tetragonal NbRu$_{4}$Ge$_{3}$ (I4/mmm)
functional: r2SCAN
DOS within ~0.2 eV of E$_{F}$: 0.841 states/eV per atom

trigonal Y$_{2}$Co$_{4}$In$_{3}$ (P$\bar{3}$m1)
functional: AM05
DOS within ~0.2 eV of E$_{F}$: 0.516 states/eV per atom
spin polarization near the Fermi level: 20.71 %
largest atomic spin magnetic moment: 1.036 Bohr magnetons

tetragonal Ta$_{2}$CrMo (P4/mmm)
functional: HSE06
DOS within ~0.2 eV of E$_{F}$: 0.729 states/eV per atom
mean magnitude of the group velocity on the Fermi surface: 6.211 10⁵ m/s

cubic Pd$_{3}$Sn (Fm$\bar{3}$m), in the Ni$_{3}$Sn lattice
functional: OFR2
DOS within ~0.2 eV of E$_{F}$: 0.320 states/eV per atom
mean magnitude of the group velocity on the Fermi surface: 10.23 10⁵ m/s